Q: What does r2SCAN+rVV10 give for Cs2Se2S (Cmc21)?
A: The conduction-band effective mass is 0.60 m₀.

Q: What does r²SCAN give for IrNaCs2H6 (P-3m1, no. 164)?
A: The conduction-band effective mass is 0.48 m₀.

Q: What does r2SCAN+rVV10 give for K2CaI2Cl2 (I4/mmm)?
A: The conduction-band effective mass is 0.38 m₀.

Q: What does r2SCAN+rVV10 give for CsScTe2 (R-3m)?
A: The conduction-band effective mass is 0.59 m₀.

Task: estimate the r2SCAN+rVV10 result for HoSmRb2Se4 (P2/m, no. 10).
Answer: conduction-band effective mass 0.54 m₀

Task: estimate the r2SCAN+rVV10 result for C12H8F2OS (P-1).
Answer: conduction-band effective mass 5.70 m₀

Task: estimate the r2SCAN+rVV10 result for ZnCaK2As2 (Ibam, no. 72).
Answer: conduction-band effective mass 0.22 m₀

Q: What does r2SCAN+rVV10 give for Rb2LaCeS4 (P2/m)?
A: The conduction-band effective mass is 2.40 m₀.